{"formula": "Pb6SSe2Te3", "sg": "P3m1", "case": "iodine-on-selenium substitution (site 2 of 2), sublattice concentration 1/8", "xc": "PBEsol", "calculated widest gap in the density of states around E_F [eV]": 0.337, "calculated E_LUMO − E_HOMO [eV]": 0.000}
{"formula": "(311)-oriented Sc3Ga surface", "sg": "Pm-3m", "case": "7.8 Å thin film", "xc": "HSE06", "vacuum work function [eV]": 3.3}